{"compound": "Mg5In", "space_group": "R32", "method": "DFT (r2SCAN)", "calculated bandgap energy [eV]": 0.00}
{"compound": "ordered Ge0.75Si0.25(0 0 1)", "space_group": "#11", "system": "H-passivated thin film, t = 13.0 Å", "method": "hybrid DFT (HSE06)", "calculated bandgap energy [eV]": 1.11}
{"compound": "Zr4MoGe3", "space_group": "I4/mcm", "method": "hybrid DFT (HSE06)", "calculated bandgap energy [eV]": 0.00}
{"compound": "ordered Cd0.5Zn0.5S0.75Se0.25(11-20)", "space_group": "#160", "system": "film thickness 4.0 Å", "method": "hybrid DFT (HSE06)", "calculated bandgap energy [eV]": 3.27}
{"compound": "ScHf2N3", "space_group": "P-3m1", "system": "(10-10) surface, 8.2 Å film", "method": "DFT-PBEsol", "calculated bandgap energy [eV]": 0.00}
{"compound": "IrAl3", "space_group": "#63", "method": "SOGGA11", "calculated bandgap energy [eV]": 0.00}
{"compound": "YPtGa4", "space_group": "Cmcm", "system": "(110) surface, 8.1 Å film", "method": "GAM", "calculated bandgap energy [eV]": 0.00}
{"compound": "Na2ThAg2Se4(0 0 1)", "space_group": "#12", "system": "film thickness 20.8 Å", "method": "hybrid DFT (HSE06)", "calculated bandgap energy [eV]": 2.07}
{"compound": "CaLa2Ag6(10-10)", "space_group": "#191", "system": "film thickness 14.3 Å", "method": "DFT-PBEsol", "calculated bandgap energy [eV]": 0.00}
{"compound": "MoReS4", "space_group": "#12", "method": "r²SCAN+D3(BJ)", "calculated bandgap energy [eV]": 0.00}
{"compound": "ordered MoS0.75Te1.25", "space_group": "#8", "method": "GW (G0W0@PBE)", "calculated bandgap energy [eV]": 0.78}
{"compound": "Se", "system": "thin film exposing the (001) face, thickness ≈ 11 Å, Te substituted for the outermost Se", "method": "HSE12s", "calculated bandgap energy [eV]": 0.00}
{"compound": "Co3Si(0 0 1)", "space_group": "#63", "system": "film thickness 5.5 Å", "method": "hybrid DFT (HSE06)", "calculated bandgap energy [eV]": 0.00, "measured": "bulk Co3Si (phase not stated): band gap 0 eV (metallic, no gap)"}
{"compound": "KPbBi(10-10)", "space_group": "#186", "system": "film thickness 12.0 Å", "method": "DFT (LDA)", "calculated bandgap energy [eV]": 0.00}
{"compound": "Zr6MoAg(1 0 0)", "space_group": "#12", "system": "film thickness 9.3 Å", "method": "DFT (LDA)", "calculated bandgap energy [eV]": 0.00}
{"compound": "ordered Mg0.25Cd0.5Zn0.25O(0 1 0)", "space_group": "#12", "system": "film thickness 7.9 Å", "method": "HISS", "calculated bandgap energy [eV]": 1.84}